Simulation summary

DFT-r2SCAN run on Sc₄In₂O in #139, (001) surface, outermost layer Sc, subsurface In finished: perpendicular relaxation of the outermost scandium atoms away from the slab's central plane = -0.12 Å
DFT-r2SCAN run on Y₃ZrO₆ in #148, (21-34) surface, outermost layer Y, subsurface YO₂, Y and Zr₂O₈ finished: perpendicular relaxation of the outermost yttrium atoms away from the slab's central plane = -0.21 Å
DFT-r2SCAN run on SrCa₅O₆ in #12, (111) surface, outermost layer Ca₂O₂, subsurface SrCaO₂ finished: perpendicular relaxation of the outermost oxygen atoms away from the slab's central plane = -0.10 Å, perpendicular relaxation of the outermost calcium atoms away from the slab's central plane = -0.13 Å
DFT-r2SCAN run on beta-SrHfS₃, (001) surface, outermost layer 2 S, subsurface S finished: perpendicular relaxation of the outermost sulfur atoms away from the slab's central plane = -0.05 Å
r²SCAN+U run on BaMnF₄ in #36, (100) surface, outermost layer a half-occupied layer of BaMnF₄, subsurface BaMnF₄ finished: perpendicular relaxation of the outermost manganese atoms away from the slab's central plane = -0.12 Å, perpendicular relaxation of the outermost barium atoms away from the slab's central plane = -0.14 Å
r²SCAN+rVV10 run on C₁₀H₁₄N₂O₈P₂Zn₂ in #14, (20-1) surface, outermost layer H (out of C₂H), subsurface O (out of CH₂O₂), H (out of HNO), P (out of CP), HO (out of ZnCH₃O), ZnCH₂ (out of ZnCH₃O), C (out of CP), NO (out of HNO), CH₂O (out of CH₂O₂), C₂H, 2 C (out of C₂H) and CH₂O₂ finished: perpendicular relaxation of the outermost hydrogen atoms away from the slab's central plane = 0.18 Å
DFT-r2SCAN run on EuPdTl₂ in #63, (100) surface, outermost layer EuPdTl₂, subsurface EuPdTl₂ finished: perpendicular relaxation of the outermost europium atoms away from the slab's central plane = -0.19 Å, perpendicular relaxation of the outermost palladium atoms away from the slab's central plane = -0.16 Å, perpendicular relaxation of the outermost thallium atoms away from the slab's central plane = 0.11 Å
DFT-r2SCAN run on LaRu₃Si₂ in #191, (11-21) surface, outermost layer a half-occupied layer of Ru, subsurface LaRu₂Si₂ finished: perpendicular relaxation of the outermost ruthenium atoms away from the slab's central plane = -0.99 Å
DFT-r2SCAN run on ZnIrF6 in R-3, (10-11) surface, ending in half a plane of Zn over F finished: perpendicular relaxation of the outermost zinc atoms away from the slab's central plane = -1.23 Å
DFT-r2SCAN run on Cr₂VTe₄ in #12, (100) surface, outermost layer a half-occupied layer of V, subsurface Te finished: perpendicular relaxation of the outermost vanadium atoms away from the slab's central plane = -0.33 Å
DFT-r2SCAN run on Cr3Si-type Mo₃Si, (211) surface, outermost layer Mo, subsurface MoSi finished: perpendicular relaxation of the outermost molybdenum atoms away from the slab's central plane = -0.22 Å
DFT-r2SCAN run on Hf2Ti3N4 in P-3m1, (0001) surface, ending in Ti over N and Hf finished: perpendicular relaxation of the outermost titanium atoms away from the slab's central plane = -0.07 Å
r²SCAN+rVV10 run on PtB2S4O16 in P-1, (100) surface, ending in O over SO2 finished: perpendicular relaxation of the outermost oxygen atoms away from the slab's central plane = 0.03 Å
DFT-r2SCAN run on Ta₄Nb₃ in #166, (0001) surface, outermost layer Nb, subsurface Ta, Ta, Nb and Ta finished: perpendicular relaxation of the outermost niobium atoms away from the slab's central plane = -0.33 Å
r²SCAN+rVV10 run on Si2NCl5 in P21/c, (001) surface, ending in Cl over Cl, Cl, Si and N finished: perpendicular relaxation of the outermost chlorine atoms away from the slab's central plane = 0.04 Å
r²SCAN+rVV10 run on RbHgSbSe₃ in #14, (001) surface, outermost layer Sb, subsurface Se finished: perpendicular relaxation of the outermost antimony atoms away from the slab's central plane = -0.17 Å
DFT-r2SCAN run on Sr₂Bi₂O₂Se₃ in #12, (001) surface, outermost layer a half-occupied layer of Se, subsurface Bi finished: perpendicular relaxation of the outermost selenium atoms away from the slab's central plane = -0.03 Å
DFT-r2SCAN run on Ba₄HfRu₃O₁₂ in #166, (01-12) surface, outermost layer BaO, subsurface BaO₂ finished: perpendicular relaxation of the outermost oxygen atoms away from the slab's central plane = -0.13 Å, perpendicular relaxation of the outermost barium atoms away from the slab's central plane = -0.18 Å
r²SCAN+rVV10 run on BiIn₃S₆ in #11, (10-1) surface, outermost layer S, subsurface In and S finished: perpendicular relaxation of the outermost sulfur atoms away from the slab's central plane = -0.15 Å
DFT-r2SCAN run on CaMg5Se6 in C2/m, (131) surface, ending in CaMg5Se5 over Se finished: perpendicular relaxation of the outermost selenium atoms away from the slab's central plane = 0.07 Å, perpendicular relaxation of the outermost magnesium atoms away from the slab's central plane = -0.18 Å, perpendicular relaxation of the outermost calcium atoms away from the slab's central plane = 0.05 Å
r²SCAN+rVV10 run on HfS3 in Cmcm, (010) surface, ending in 2 S over Hf finished: perpendicular relaxation of the outermost sulfur atoms away from the slab's central plane = 0.01 Å
DFT-r2SCAN run on La₆Mg₅Ga in #65, (100) surface, outermost layer La₆Mg₅Ga, subsurface La₆Mg₅Ga finished: perpendicular relaxation of the outermost gallium atoms away from the slab's central plane = -0.19 Å
DFT-r2SCAN run on Er₂Rh₃Si in #166, (01-12) surface, outermost layer a half-occupied layer of RhSi, subsurface Er finished: perpendicular relaxation of the outermost rhodium atoms away from the slab's central plane = -0.14 Å, perpendicular relaxation of the outermost silicon atoms away from the slab's central plane = -0.22 Å
DFT-r2SCAN run on Ti4VRh3 in I4/mmm, (001) surface, ending in half a plane of Rh over 2 Ti finished: perpendicular relaxation of the outermost rhodium atoms away from the slab's central plane = -0.29 Å